Computed values

HSE06 on r2SCAN geometries predicts that an O atom (bonded to 2 In and 1 Zn at 1.87 to 2.10 Å) in a-InGaZnO4 (cooling rate 270 K/ps) (defect-free, quenched sample 4) (remark: such values missed their lab check; a learned potential made the glass) has a quadrupole coupling C_Q of ¹⁷O of 3.68 MHz.

r2SCAN predicts that an O atom (bonded to 4 Zn; 3.12 Å from the defect) at an O vacancy holding one H (charge -1; as H on metal; the missing O was bonded to 1 Ga and 3 Zn; nearest metals Ga at 1.7 Å, Zn at 2.0 Å, Zn at 2.5 Å, Zn at 2.6 Å and Zn at 3.3 Å) in amorphous In-Ga-Zn oxide (In:Ga:Zn = 1:1:4) (remark: such values missed their lab check; a learned potential made the glass; it may ionize in a larger cell; metals trap two of the electrons, and in HSE06 such forms are almost never as stable as charge +1; includes a lasting rearrangement of the glass) has a quadrupole coupling C_Q of ¹⁷O of -2.77 MHz and a field-gradient asymmetry η of 0.41.

r2SCAN gives an O atom (bonded to 1 In and 2 Ga; 3.57 Å from the defect) at an O vacancy holding one H (charge +1; as H on metal; the missing O was bonded to 2 In and 2 Ga; nearest metals Ga at 1.8 Å, Ga at 2.2 Å, In at 2.3 Å, In at 2.7 Å and Ga at 3.5 Å) in amorphous indium gallium oxide with an atomic In:Ga ratio of 1:2 (remark: such values missed their lab check; a learned potential made the glass; includes a lasting rearrangement of the glass) a quadrupole coupling C_Q of ¹⁷O of 5.13 MHz and a field-gradient asymmetry η of 0.28.

r2SCAN with semicore states predicts that an O atom (bonded to 1 Ga and 2 Zn at 1.79 to 2.05 Å) in amorphous indium gallium zinc oxide with an atomic ratio of In:Ga:Zn = 3:1:2 (defect-free, quenched sample 4) (remark: such values missed their lab check; a learned potential made the glass) has a quadrupole coupling C_Q of ¹⁷O of -2.23 MHz.

HSE06 on r2SCAN geometries gives an O atom (of a hydroxyl; neighbours Zn at 2.02 Å (which has 4 O), In at 2.23 Å (6 O), In at 2.50 Å (6 O); H at 0.993 Å; 0.99 Å from the defect) at interstitial H (charge +1; as a hydroxyl; nearest metals Zn at 2.1 Å, Zn at 2.4 Å, In at 2.6 Å, In at 2.7 Å and Zn at 2.7 Å) in amorphous indium zinc oxide with an atomic In:Zn ratio of 1:3 (remark: such values missed their lab check; a learned potential made the glass; includes a lasting rearrangement of the glass) a quadrupole coupling C_Q of ¹⁷O of -3.86 MHz and a field-gradient asymmetry η of 0.71.

HSE06 on r2SCAN geometries gives an O atom (bonded to 3 Ga; 3.34 Å from the defect) at an O vacancy (charge +2; the missing O was bonded to 1 In, 1 Ga and 1 Zn; nearest metals Zn at 2.4 Å, In at 2.9 Å, Ga at 3.2 Å, Ga at 3.3 Å and Ga at 3.4 Å) in amorphous indium gallium zinc oxide with an atomic ratio of In:Ga:Zn = 1:3:2 (remark: such values missed their lab check; a learned potential made the glass) a quadrupole coupling C_Q of ¹⁷O of 5.81 MHz.

LAK on r2SCAN geometries gives an O atom (bonded to 2 In and 1 Ga; 3.59 Å from the defect) at interstitial H (charge -1; as a hydroxyl; nearest metals Ga at 2.7 Å, In at 2.7 Å, In at 2.8 Å, In at 2.9 Å and In at 3.1 Å) in amorphous indium gallium zinc oxide with an atomic ratio of In:Ga:Zn = 2:2:1 (remark: such values missed their lab check; a learned potential made the glass; metals trap two of the electrons, and in HSE06 such forms are almost never as stable as charge +1) a quadrupole coupling C_Q of ¹⁷O of 3.93 MHz.